First-principles data

Q: What does BLYP give for a neutral Ca vacancy in CaYAuAg in F-43m (32-atom cell, from the pure elements) (remark: doubtful: it includes the strain energy of another functional's geometry)?
A: The formation enthalpy is 1.64 eV.

Q: What does SevenNet-l3i5 (machine-learned potential) give for a neutral Ag-on-Y antisite (site 2 of 2) in tetragonal Y₃AgGa₁₂ intermetallic in P4/mmm, no. 123 (pure-element reservoirs, 32-atom supercell)?
A: The formation enthalpy is 2.23 eV.

Q: What does GGA-PBEsol give for a neutral Si-site vacancy (next to 2 Hf, 4 Pt and 2 Si) in monoclinic hafnium molybdenum platinum silicide HfMoPt₄Si₆ in Pm, no. 6 (pure-element reservoirs, 24-atom supercell)?
A: The formation enthalpy is 2.46 eV.

Q: What does SevenNet-0+D3(BJ) (machine-learned potential) give for a neutral Al-site vacancy in chalcopyrite silver thioaluminate in I-42d, no. 122 (pure-element reservoirs, 40-atom supercell)?
A: The formation enthalpy is 4.68 eV.

Q: What does r²SCAN+SOC give for a neutral Au vacancy (12-fold site) in Au7AgGa2Sb2 in I4/mmm (24-atom cell, from the pure elements) (remark: doubtful: it includes the strain energy of another functional's geometry)?
A: The formation enthalpy is 0.58 eV.

Q: What does GGA-PBEsol give for a neutral Ti-on-Fe antisite in cubic TiFe₄Zn intermetallic in F-43m, no. 216 (pure-element reservoirs, 24-atom supercell) (remark: doubtful)?
A: The formation enthalpy is 0.34 eV.

Q: What does HSE06 give for a neutral Cd-on-Te antisite (next to 4 Cd) in rhombohedral ordered Cd₀.₆₂₅Zn₀.₃₇₅Se₀.₇₅Te₀.₂₅ in R3m, no. 160 (pure-element reservoirs, 48-atom supercell)?
A: The formation enthalpy is 2.63 eV.

Q: What does BEEF-vdW give for a neutral Hf-site vacancy in tetragonal HfPd₂In intermetallic in P4/mmm, no. 123 (pure-element reservoirs, 32-atom supercell) (remark: doubtful: it includes the strain energy of another functional's geometry)?
A: The formation enthalpy is 2.20 eV.

Q: What does r²SCAN give for a neutral N-site vacancy (site 1 of 7) in orthorhombic scandium indium nitride Sc₄In₃N₇ in Imm2, no. 44 (pure-element reservoirs, 28-atom supercell)?
A: The formation enthalpy is 2.60 eV.

Task: estimate the revTPSS result for the neutral Xe interstitial in rhombohedral CsCaN₃O₆ in R3, no. 146 (pure-element reservoirs, 44-atom supercell) (remark: doubtful: it includes the strain energy of another functional's geometry).
Answer: formation enthalpy 2.91 eV

Q: What does r²SCAN give for a neutral Ga interstitial in orthorhombic barium gallium silicide Ba₂GaSi₃ in Fmmm, no. 69 (pure-element reservoirs, 24-atom supercell)?
A: The formation enthalpy is 3.71 eV.

Task: estimate the PET-OMat-S (machine-learned potential) result for a neutral Al interstitial in monoclinic GaAl₇N₇As in Pm, no. 6 (pure-element reservoirs, 32-atom supercell).
Answer: formation enthalpy 4.74 eV

Task: estimate the r²SCAN result for a neutral Pd vacancy (site 3 of 5) in NbMnPd14 in P4/mmm (32-atom cell, from the pure elements).
Answer: formation enthalpy 1.59 eV

Q: What does SCAN+rVV10 give for the neutral C interstitial in hexagonal HfN (hafnium(III) nitride) in P6₃/mmc, no. 194 (supercell size: 36 atoms, chemical potential limit: N-rich) (remark: doubtful: it includes the strain energy of another functional's geometry)?
A: The formation enthalpy is 4.34 eV.

Q: What does r²SCAN give for a neutral In interstitial in tetragonal silver indium antimonide Ag₆InSb in P4/mmm, no. 123 (pure-element reservoirs, 32-atom supercell)?
A: The formation enthalpy is 2.03 eV.

Q: What does PET-OMat-S (machine-learned potential) give for a neutral Li-site vacancy in orthorhombic lithium scandium niobium nitride LiSc₂NbN₄ in Fmm2, no. 42 (pure-element reservoirs, 32-atom supercell)?
A: The formation enthalpy is 3.30 eV.